Calculated properties

MgAs2 [No. 98] | r2SCAN | bulk modulus: 43 GPa